With DFT (PBE), we obtain for Mg substituting for In in Ag6InSn in Pmm2 (1 in 4) an electronic density of states near the Fermi level (within about 0.4 eV) of 0.301 states/eV per atom.
Calculations on the neutral point defect Al_Fe in CsCl-type AlFe (32-atom cell) with revPBE yield an electronic density of states near the Fermi level (within about 0.4 eV) of 0.990 states/eV per atom, a spin polarization near the Fermi level of -56.72 %, a total spin magnetic moment of the cell of 8.549 μB and a largest local spin magnetic moment μ_spin of 1.355 μB.
Calculations on Fe₈Zr₂TaHf in P3m1 with DFT (r2SCAN) yield an electronic density of states near the Fermi level (within about 0.4 eV) of 0.623 states/eV per atom, a spin polarization near the Fermi level of 2.00 % and a largest local spin magnetic moment μ_spin of 2.413 μB.
Calculations on the point defect Co_Cu (site 2 of 3) in CuPt in P3m1 (8.33% Co) with DFT (PBE) yield an electronic density of states near the Fermi level (within about 0.4 eV) of 0.696 states/eV per atom, a spin polarization near the Fermi level of -21.28 %, a total spin magnetic moment of the cell of 2.061 μB and a largest local spin magnetic moment μ_spin of 1.691 μB.
Calculations on the point defect Ga_Si in ordered Pt₂Ge₀.₅Si₀.₅ in C2/m (1 in 4) with SCAN yield an electronic density of states near the Fermi level (within about 0.4 eV) of 0.274 states/eV per atom.
Calculations on the neutral point defect V_Ti (site 4 of 6) in ordered Zr₀.₄Ti₀.₆ in Cm (30-atom cell) with DFT (PBEsol) yield an electronic density of states near the Fermi level (within about 0.4 eV) of 1.323 states/eV per atom.
With RPBE, we obtain for the point defect Bi_Nb (next to 6 N) in Nb₂Ta₂CN₃ in P3m1 (25% Bi) an electronic density of states near the Fermi level (within about 0.4 eV) of 0.425 states/eV per atom.
Calculations on O substituting for N in ZrN in P-3m1 (1 in 18) with DFT (PBEsol) yield an electronic density of states near the Fermi level (within about 0.4 eV) of 0.392 states/eV per atom.
With DFT (r2SCAN), we obtain for Ti₂GeNiSi₂ in C2 an electronic density of states near the Fermi level (within about 0.4 eV) of 0.752 states/eV per atom.
With DFT (PBEsol), we obtain for a neutral Cr vacancy (site 2 of 3) in monoclinic Cr5Te8 in C2/m (26-atom cell) an electronic density of states near the Fermi level (within about 0.4 eV) of 0.482 states/eV per atom, a spin polarization near the Fermi level of 48.62 %, a total spin magnetic moment of the cell of 23.12 μB and a largest local spin magnetic moment μ_spin of 2.829 μB.
Calculations on the point defect Cd_Ag (next to 9 Ag and 3 Sn) in SnAuAg₂ in P3m1 (5.56% Cd) with DFT-LDA yield an electronic density of states near the Fermi level (within about 0.4 eV) of 0.332 states/eV per atom.
Calculations on Pd substituting for Ru in RuNiAgAl2 in I4mm (1 in 5) with DFT (PBE) yield an electronic density of states near the Fermi level (within about 0.4 eV) of 0.419 states/eV per atom.
Calculations on the point defect I_Te in WNbS₃Te in P3m1 (under +0.8% of biaxial strain in the (0001) plane (on the ordered crystal's own axes), 1 in 4) with DFT-LDA (remark: doubtful) yield an electronic density of states near the Fermi level (within about 0.4 eV) of 0.343 states/eV per atom.
With r²SCAN+rVV10, we obtain for the point defect Au_Pd in full-Heusler Pd₂LiGe (1 in 16) an electronic density of states near the Fermi level (within about 0.4 eV) of 0.421 states/eV per atom.
Calculations on the point defect S_Sb (next to 1 Cd and 3 Sn) in SnCdSb₂ in R3m (1 in 14) with DFT (PBEsol) yield an electronic density of states near the Fermi level (within about 0.4 eV) of 0.299 states/eV per atom.
With DFT (PBE), we obtain for the point defect O_N in ZrHfN in Pmn2₁ (1 in 8) an electronic density of states near the Fermi level (within about 0.4 eV) of 0.469 states/eV per atom.
With DFT (PBE), we obtain for the point defect In_Al in Al₄CuPt in I422 (25% In) an electronic density of states near the Fermi level (within about 0.4 eV) of 0.378 states/eV per atom.
Calculations on the point defect Fe_Co in Heusler Co₂MnSi in Fm3̄m (12.5% Fe) with RPBE yield an electronic density of states near the Fermi level (within about 0.4 eV) of 0.406 states/eV per atom, a spin polarization near the Fermi level of 76.40 %, a total spin magnetic moment of the cell of 19 μB and a largest local spin magnetic moment μ_spin of 2.768 μB.
With vdW-DF-cx, we obtain for AuPd₃Sr₂Ge₄ in C222 an electronic density of states near the Fermi level (within about 0.4 eV) of 0.491 states/eV per atom.
With r²SCAN+D3(BJ), we obtain for MoNbSSe₃ in P3m1 (remark: doubtful) an electronic density of states near the Fermi level (within about 0.4 eV) of 0.359 states/eV per atom.
Calculations on antifluorite SnMg₂ in Fm3̄m with WC yield an electronic density of states near the Fermi level (within about 0.4 eV) of 0.124 states/eV per atom.
With DFT (PBE), we obtain for the point defect N_Ge in Si₄Ge₃C in P4̄3m (1 in 12) an electronic density of states near the Fermi level (within about 0.4 eV) of 0.149 states/eV per atom.
With AM05, we obtain for W substituting for Mo in MoGeSi in I4mm (20% W) an electronic density of states near the Fermi level (within about 0.4 eV) of 0.192 states/eV per atom.
Calculations on Y substituting for Zr in HfZr in P-6m2 (under -3% of biaxial strain in the (0001) plane, 1 in 18) with DFT-LDA yield an electronic density of states near the Fermi level (within about 0.4 eV) of 1.111 states/eV per atom.
With DFT-LDA, we obtain for Al₇Pt₃MoW in P312 an electronic density of states near the Fermi level (within about 0.4 eV) of 0.440 states/eV per atom.
With DFT (r2SCAN), we obtain for vanadium on the titanium site in ordered Hf₀.₅Ti₀.₅B₂ in P6/mmm (1 in 4) an electronic density of states near the Fermi level (within about 0.4 eV) of 0.175 states/eV per atom.
With DFT (PBEsol), we obtain for the point defect Au_Cu in CuAl in P6₃/mmc (5.56% Au) an electronic density of states near the Fermi level (within about 0.4 eV) of 0.237 states/eV per atom.
Calculations on the neutral point defect V_Mo (site 2 of 2) in MoN in P6₃/mmc (32-atom cell) with DFT (r2SCAN) yield an electronic density of states near the Fermi level (within about 0.4 eV) of 0.397 states/eV per atom.
Calculations on the point defect S_Sb (next to 3 Ge and 1 Hg) in HgGeSb₂ in R3m (1 in 14) with DFT-LDA yield an electronic density of states near the Fermi level (within about 0.4 eV) of 0.336 states/eV per atom.
With DFT (PBE), we obtain for the neutral point defect V_Ni in Ni₂LaP₂ in I4/mmm (25-atom cell) an electronic density of states near the Fermi level (within about 0.4 eV) of 0.461 states/eV per atom.
Calculations on Pt substituting for Ni in LaNi2Ge2 in I4/mmm (1 in 10) with DFT (PBEsol) yield an electronic density of states near the Fermi level (within about 0.4 eV) of 0.718 states/eV per atom.
Calculations on MAX-phase Ti₂CGa with DFT (r2SCAN) yield an electronic density of states near the Fermi level (within about 0.4 eV) of 0.355 states/eV per atom.